First-principles data

r²SCAN run on alpha-quartz SiO2 (P3_221), F_{O}, total magnetization (μB): 0 for q = +1, 1 for q = 0 (remark: one charge is never the lowest (negative U); one vibration describes it poorly; from an extrapolated curve; such barriers missed their lab check, and real ones can be far lower) finished: classical electron capture barrier at charge +1 from the configuration coordinate diagram = 0.50 eV, Marcus-theory energy barrier to electron capture, initial charge +1 = 0.15 eV, Eb (Marcus), hole capture, q = 0 = 0.07 eV
r2SCAN+rVV10 run on bare cubic TaN(100), distorted, Mo(CO)6 adsorbed, 1.54 nm² periodic slab model (remark: a structure isn't fully relaxed; the ideal slab's distortion is peculiar to this cell) finished: d_min(C_molecule–Ta_surface) = 2.07 Å, d_min(O_molecule–Ta_surface) = 2.12 Å, maximum Mo-C bond strain in the molecule on adsorption = 12 %, net Bader charge on the adsorbed molecule = -2.83 e